Calculated properties

According to HSE06 ΔSCF on r2SCAN+rVV10 geometries, a Se atom (in C3H9ClSbSeSi; bonded to Si and Sb; accepting an H bond from O) of the adsorbed product of the step O-SbCl2* + Se(SiMe3)2 → O-SbCl(Se(SiMe3))* + SiMe3Cl (earlier: SbCl3 binds at O-H and loses Cl as HCl) on α-cristobalite SiO2(101) with 4.9 single silanols per nm² (coverage 0.61 per nm²) (remark: its lab check passed, but had no case like this; its calibration, in a metal, may not carry over; the product may have lower forms; less sure, as electrons probably drifted into a level that the hole pulls down) has a Se 3d5/2 core-level binding energy (CLBE, from the surface's pre-adsorption vacuum level, aligned to one measured peak) of 59.94 eV.